Crystal & Method & Remark & Formation energy (against CH4(g) and H2(g)) [eV] \\
\hline
CH3CHCH adsorbed on Si-terminated NiSi2(111) & RPBE//rev-vdW-DF2 & the same calculation in rev-vdW-DF2 missed its lab check & 3.01 \\